Computed values

crystal & symmetry & method & result \\
\hline
Ge₄LuRh₆ & P6̄m2 & r2SCAN & total magnetic moment per atom 0.0 μ_B/atom \\
Cl₆OSW & P1 & rev-vdW-DF2 & computed smallest direct gap 0.20 eV \\